Computed values

SnGe12Si3 (space group #156), point defect Sb_Si (site 2 of 3), 1 in 9 / LDA / theoretical highest occupied to lowest unoccupied eigenvalue gap 0.000 eV
TiSnSe2Te2 (space group #10), 2D sheet, 2 layers / r2SCAN+D3(BJ) / cleavage energy 0.37 J/m²
(110)-oriented V4MnAl surface (space group #123), 8.4 Å film / HSE06 / theoretical VBM–CBM gap 0.00 eV
CdZnIn4O8 (space group #12), point defect V_In (q = 0) (6-fold site), 28-atom cell, from the pure elements / PBEsol / E_form 8.25 eV
Zn7S4Se3 (space group #146), point defect Br_Se, 1 in 6 / r2SCAN+D3(BJ) / energy of substitution 1.99 eV
Nb5Si3 (space group #193), vanadium at the Si position, 1 in 12 / PBEsol (remark: doubtful: the cell may not be fully relaxed) / electronic density of states near the Fermi level (within about 0.4 eV) 0.753 states/eV per atom
tetragonal SiS2, point defect Nb_Si, 1 in 8 / LDA+U / total spin moment per cell 1 μ_B / maximum local spin moment 0.491 μ_B
CsPSSe2 (space group #71) / SCAN+rVV10 / hole effective mass (harmonic mean over directions) 1.102 m_0